According to PBEsol+D3(BJ), the (11-20) surface of HgZnSeTe [P3m1] (10.8 Å film) has an electron affinity (EA) of 4.5 eV.